Simulation summary

Formula, Case, Theory, Remark, "log10 γ (reaction probability per gas-phase collision with the surface, no blocking by the layer, 300 °C)"
reaction Mo((CH3)3CN)2(N(CH3)2)2* → Mo((CH3)3CN)2(CH3NCH2)(N(CH3)2)* + H* on Mo(321) precovered with 1.8 (CH3)3CN per nm², 1.67 nm² cell, harmonic transition-state theory on optB88-vdW//rev-vdW-DF2, "the same calculation in rev-vdW-DF2 missed its lab check on clean surfaces' barriers; may be too fast, as any rise to the separated fragments isn't counted", 0.0
reaction Ru(acac)2(CO)2* → Ru(acac)2(CO)* + CO* on Ru(10-15) precovered with 5.9 CO per nm², "1.69 nm² cell, acac: acetylacetonate", harmonic transition-state theory on optB88-vdW//rev-vdW-DF2, "the same calculation in rev-vdW-DF2 missed its lab check on clean surfaces' barriers; any barrier to entering the layer is left out; may be too fast, as any rise to the separated fragments isn't counted", 0.0